Calculations on one impact of a neutral 50 eV Ar atom on GaN(0001) with 75% of a monolayer of Cl, counted per top Ga atom (along the surface normal, aimed 0.1 Å off the outermost atom (Cl), line of flight 0.13 Å from Cl located 2.1 Å above the top and 0.40 Å from Ga at the top, substrate at 0 K) with r2SCAN molecular dynamics (remark: not checked against measurements; one trajectory, not a mean) yield a kinetic energy of the reflected Ar of 2.20 eV, a share of its energy that the reflected Ar keeps of 4.4 %, a kinetic energy of the Cl ejected from the front of 1.79 eV, an exit angle of the Cl ejected from the front (from the normal) of 21 degrees, an exit angle of the reflected Ar (from the normal) of 31 degrees and a scattering angle of the reflected Ar (from its incident direction) of 149 degrees.
With r2SCAN molecular dynamics, we obtain for one impact of a neutral 25 eV Ar atom on initially bare TiN(100), after adding 8.4 O per nm² (normal incidence, impact parameter 1.91 Å to O (0.2 Å above the top) and 0.89 Å to N (2.0 Å below the top), slab at 0 K) (remark: not checked against measurements; one trajectory, not a mean) a kinetic energy of the reflected Ar of 1.32 eV, a share of its energy that the reflected Ar keeps of 5.3 %, an exit angle of the reflected Ar (from the normal) of 30 degrees and a scattering angle of the reflected Ar (from its incident direction) of 150 degrees.
Calculations on one impact of a neutral 25 eV Ar atom on α-Al2O3(0001) covered by 15.3 bridging OH groups per nm² (impinging along the normal, aimed 0.1 Å from the highest Al, with the line 1.63 Å from an H atom 0.8 Å over the top and 1.67 Å from an H atom 0.8 Å over the top, surface at 0 K) with r2SCAN molecular dynamics (remark: not checked against measurements; the total energy wasn't well conserved; one trajectory, not a mean) yield a kinetic energy of the reflected Ar of 5.27 eV and a share of its energy that the reflected Ar keeps of 21.1 %.